## amorphous InGaZnO4 cooled from the melt at 270 K/ps, In atom (bonded to 5 O and 1 H; to 6 O without the defect; 2.30 Å from the defect) at an O vacancy holding one H (charge +1; as H on metal; the missing O was bonded to 2 In, 1 Ga and 1 Zn; nearest metals Ga at 1.8 Å, In at 2.2 Å, In at 2.3 Å, Zn at 2.4 Å and In at 3.6 Å)
HSE06 on r2SCAN geometries results
remark: such values missed their lab check, which had only other elements; a learned potential made the glass
¹¹⁵In quadrupolar coupling constant C_Q: 226 MHz

## the reaction Ru(CO)* → Ru* + CO* on Ru(0001)
harmonic transition-state theory on optB88-vdW//rev-vdW-DF2 results
remark: the same calculation in rev-vdW-DF2 missed its lab check on barriers
log10 of the forward rate coefficient in s⁻¹ at 200 °C: 10.1
log10 of the forward rate coefficient in s⁻¹ at 300 °C: 10.5
log10 of the forward rate coefficient in s⁻¹ at 400 °C: 10.9
log10 of the reverse rate coefficient in s⁻¹ per surface site at 300 °C, for unit coverages of the reacting species: 8.3